DFT results

formula; space group; theory; magnetic moment per atom [Bohr magnetons per atom]; expt.
spinel MnCr2S4; Fd-3m; rVV10; 0.1; saturation moment per atom 0.186 μB (spinel, low temperature, canted Mn sublattice)
C40 NbSi2; P6222; B3LYP; 0.0; -